First-principles data

## Ga:ZrO2 in the antipolar Pbca phase, 6.25 cation% Ga, with compensating V_O on 1.56% of O sites, polar-phase (111) in-plane lattice, ε∥ = -3%, this phase in its lowest-energy epitaxial orientation, single quasirandom Zr30Ga2O63 supercell
r²SCAN+rVV10 results
effective coordination number of Ga: 5.3
mean bond length of Ga: 1.991 Å
effective coordination number of Zr: 6.7
mean bond length of Zr: 2.124 Å
effective coordination number of O: 3.4
mean bond length of O: 2.114 Å